DFT-LDA gives triclinic SnSi3S4Te4 in P1, #1 an energy of mixing ΔE_mix (reference states: SiSTe and SnSTe, both in space group P21/c) of 1.219 meV atom⁻¹.